We ran DD-RSH-CAM with spin-orbit coupling on alpha-zinc pyrovanadate and found that its computed band-gap energy is 5.66 eV.